{"compound": "cesium thallium iodide CsTlI3", "space_group": "Pm-3m, cubic", "method": "MACE-MPA-0 (machine-learned potential)", "cell volume per atom [Å3/atom]": 50.4}
{"compound": "hafnium nickel silicide HfNiSi2", "space_group": "Pmn21, orthorhombic", "method": "PET-OMat-S (machine-learned potential)", "cell volume per atom [Å3/atom]": 14.2}